Simulation summary

## orthorhombic MoNbSe₈W₂ (space group Pmm2)
DFT (LDA) results
remark: doubtful: the average over energy may be far from the value at the Fermi level itself, and can even change the other way
density of states within about 0.4 eV of the Fermi level: 0.269 states/eV per atom